Calculated properties

Calculations on the (11-20) face of NaLaOSe (R3m, rhombohedral) (film thickness 6.0 Å) with DFT-PBE yield a mean distance to the nearest neighbour of 2.466 Å, a distance between the film's outermost nuclei of 4.698 Å and a shortest distance between two atoms of 2.117 Å.